DFT results

am-InGaZnO4, Zn atom (neighbours O at 1.99, 1.99, 1.99 and 2.00 Å; nearest metal Zn at 2.81 Å; 4.59 Å from the defect) at an O vacancy (charge +1; the missing O was bonded to 1 In, 1 Ga and 2 Zn; nearest metals Ga at 1.9 Å, Zn at 2.3 Å, In at 2.4 Å, Zn at 2.4 Å and In at 3.6 Å) | LAK on r²SCAN geometries (remark: not checked against measurements; a learned potential made the glass; it may ionize in a larger cell; the isotropic part lacks core polarization; this form is never the stable one in HSE06) | A_iso(⁶⁷Zn): 18.4 MHz | ⁶⁷Zn hyperfine principal value (smallest in magnitude): 17.6 MHz | principal ⁶⁷Zn hyperfine coupling constant of intermediate magnitude: 17.8 MHz | ⁶⁷Zn HFC tensor principal value of greatest magnitude: 19.9 MHz